Simulation summary

A (110) film of RhPdZnGa (about 8 Å thick) was studied in N12-SX, where its vacuum work function equals 4.61 eV.
L21 GdAu2In(110) surface (d_slab = 7.3 Å) was studied in HSE06, where its vacuum work function equals 3.67 eV.
Within PBEsol+D3(BJ), selenium(100) surface (Cmcm) (d_slab = 12.4 Å) (remark: doubtful) is found to have a vacuum work function of 4.73 eV. In the lab, Se (grey, P3121) shows a work function of 5.9 eV.
Within HSE06, MgRuGa(110) surface (I4mm) (d_slab = 13.5 Å) is found to have a vacuum work function of 4.19 eV.
Within LDA, L12 Pu3Ga(111) surface (d_slab = 5.1 Å) (remark: not the ground state) is found to have a vacuum work function of 3.56 eV.
Within SCAN+rVV10, the (001) surface of ZrTiN2 (I41/amd) (6.6 Å film) is found to have a vacuum work function of 2.46 eV.
YbNi4As2(001) surface (P42/mnm) (d_slab = 7.4 Å) was studied in HSE06, where its vacuum work function equals 4.36 eV.
Within r2SCAN, a (100) film of W2Pt4Ni3 (about 8 Å thick (on the ordered crystal's own axes), with Co for the outermost Ni) (remark: doubtful) is found to have a vacuum work function of 4.22 eV.
Within PBEsol+SOC, CeTiGe(100) surface (I4/mmm) (d_slab = 4.0 Å) is found to have a vacuum work function of 3.11 eV.
Within HSE06, ScAl2(11-20) surface (P6/mmm) (d_slab = 11.1 Å) is found to have a vacuum work function of 4.28 eV.
Within r²SCAN+SOC, Ag2ZnF5(010) surface (Cmcm) (d_slab = 10.8 Å) is found to have a vacuum work function of 7.36 eV.
Within LDA, a slab cut parallel to the (001) plane of MnBiSe2Br (thickness ~13 Å, As replacing the outermost Bi atoms) is found to have a vacuum work function of 4.97 eV.
Within PBEsol, the (10-10) surface of Nb2CoNi3 (P63/mmc) (8.2 Å film) is found to have a vacuum work function of 4.40 eV.
The (110) surface of Pt2AuZn3 (P4/mmm) (4.0 Å film) was studied in r2SCAN, where its vacuum work function equals 4.79 eV.
Within HSE06, Ni3GeSe4(100) surface (I-42m) (d_slab = 5.4 Å) is found to have a vacuum work function of 5.21 eV.
Within PBEsol, V5S4(101) surface (I4/m) (d_slab = 8.8 Å) is found to have a vacuum work function of 3.80 eV.